First-principles data

## Zn5STe4 (R3m)
MACE-MPA-0 (machine-learned potential) results
arithmetic mean of the Voigt and Reuss shear moduli: 20.54 GPa
E_Hill: 53.69 GPa
elastic stiffness c11: 77.47 GPa
elastic stiffness c12: 33.68 GPa
elastic stiffness c13: 25.96 GPa
elastic stiffness c33: 91.66 GPa

## Pt3Pd2Ni3Si4 (Pm)
MACE-MPA-0 (machine-learned potential) results
arithmetic mean of the Voigt and Reuss shear moduli: 37.92 GPa
E_Hill: 106.4 GPa

## LiAlS2 (P3m1)
DFT-PBEsol results
arithmetic mean of the Voigt and Reuss shear moduli: 17.82 GPa
E_Hill: 47.01 GPa
elastic stiffness c11: 86.22 GPa
elastic stiffness c12: 40.75 GPa
elastic stiffness c13: 22.98 GPa

## S (P3_121)
PET-OMat-S+D3(BJ) (machine-learned potential) results
arithmetic mean of the Voigt and Reuss shear moduli: 11.01 GPa
E_Hill: 26.59 GPa
elastic stiffness c11: 16.80 GPa
elastic stiffness c12: 4.74 GPa
elastic stiffness c13: 4.38 GPa
elastic stiffness c33: 117.9 GPa
experimental value: S (Fddd): Young's modulus 19.4 GPa; S (orthorhombic, Fddd): shear modulus 5.3 GPa (single crystal, 298 K, isotropic aggregate value)

## Ta4BC (P4/mcc)
PET-OMAD-S (machine-learned potential) results
arithmetic mean of the Voigt and Reuss shear moduli: 142.8 GPa
E_Hill: 361.5 GPa
frequency of the highest optical mode at Γ in the computed cell: 587.5 cm⁻¹
ΔE vs. I422 order: -15.21 meV/atom
ν (Hill average): 0.265
longitudinal acoustic velocity (polycrystalline average): 5.310 km s⁻¹

## TaNbP2 (Imm2), Imm2 order with 17% unlike pairs
PET-OMAD-S (machine-learned potential) results
arithmetic mean of the Voigt and Reuss shear moduli: 100.2 GPa
E_Hill: 255.4 GPa
ν (Hill average): 0.275
longitudinal acoustic velocity (polycrystalline average): 5.989 km s⁻¹
speed of sound (shear waves, polycrystal): 3.339 km s⁻¹
Debye temperature ΘD from the average sound velocity: 443.8 K

## cubic ZrO2 (Fm-3m)
MACE-MPA-0 (machine-learned potential) results
arithmetic mean of the Voigt and Reuss shear moduli: 81.95 GPa
E_Hill: 219.9 GPa
elastic stiffness c11: 509.4 GPa
elastic stiffness c12: 91.94 GPa
elastic stiffness c44: 38.58 GPa
ν (Hill average): 0.341
experimental value: Young's modulus 210 GPa (cubic), C11 410 GPa (cubic, single crystal), C12 110 GPa (cubic, single crystal), C44 60 GPa (cubic, single crystal), Poisson's ratio 0.31 (cubic, 298 K); ZrO2 (baddeleyite, P21/c): shear modulus 97 GPa

## wurtzite InSb
r²SCAN+rVV10 results
arithmetic mean of the Voigt and Reuss shear moduli: 21.83 GPa
E_Hill: 56.40 GPa
elastic stiffness c11: 77.77 GPa
elastic stiffness c12: 33.41 GPa
elastic stiffness c13: 23.33 GPa
elastic stiffness c33: 91.11 GPa
experimental value: InSb (zincblende, F-43m): shear modulus 24.2 GPa (isotropic polycrystal average), Young's modulus 61.9 GPa (isotropic polycrystal average)

## hexagonal WO3 (P6/mmm)
DFT-PBE results
arithmetic mean of the Voigt and Reuss shear moduli: 112.5 GPa
E_Hill: 278.5 GPa
relative energy vs. the Pm-3m polymorph: 2.24 meV/atom

## RbSrFe4As4 (C2/m)
SevenNet-l3i5 (machine-learned potential) results
arithmetic mean of the Voigt and Reuss shear moduli: 25.02 GPa
E_Hill: 66.10 GPa
ν (Hill average): 0.321
longitudinal acoustic velocity (polycrystalline average): 3.991 km s⁻¹
speed of sound (shear waves, polycrystal): 2.051 km s⁻¹
Debye temperature ΘD from the average sound velocity: 254.3 K

## Al3As2Sb (P2/m)
PET-MAD-S 1.6 (machine-learned potential) results
arithmetic mean of the Voigt and Reuss shear moduli: 39.29 GPa
E_Hill: 100.8 GPa
ν (Hill average): 0.282
longitudinal acoustic velocity (polycrystalline average): 5.165 km s⁻¹
speed of sound (shear waves, polycrystal): 2.845 km s⁻¹
Debye temperature ΘD from the average sound velocity: 347.2 K

## TaNb3AsP3 (Pmm2)
MACE-MPA-0 (machine-learned potential) results
arithmetic mean of the Voigt and Reuss shear moduli: 107.3 GPa
E_Hill: 273.7 GPa

## Ag6ZnMg (P4/mmm)
PET-OMAD-S (machine-learned potential) results
arithmetic mean of the Voigt and Reuss shear moduli: 37.70 GPa
E_Hill: 100.5 GPa
elastic stiffness c11: 132.9 GPa
elastic stiffness c12: 83.23 GPa
elastic stiffness c13: 84.71 GPa
elastic stiffness c33: 131.3 GPa

## ScInAlN3 (P3m1)
MACE-MPA-0 (machine-learned potential) results
arithmetic mean of the Voigt and Reuss shear moduli: 109.4 GPa
E_Hill: 278.7 GPa
elastic stiffness c11: 376.1 GPa
elastic stiffness c12: 145.2 GPa
elastic stiffness c13: 102.0 GPa
elastic stiffness c33: 395.1 GPa

## Mg2TeS (P4/mmm)
DFT-PBEsol results
arithmetic mean of the Voigt and Reuss shear moduli: 41.15 GPa
E_Hill: 100.5 GPa
elastic stiffness c11: 115.0 GPa
elastic stiffness c12: 36.40 GPa
elastic stiffness c13: 27.48 GPa

## Fe6CoNi5 (P4/mmm)
MEAM (force field) results
arithmetic mean of the Voigt and Reuss shear moduli: 66.16 GPa
E_Hill: 177.3 GPa
elastic stiffness c11: 229.3 GPa
elastic stiffness c12: 186.6 GPa
elastic stiffness c13: 134.9 GPa
elastic stiffness c33: 293.7 GPa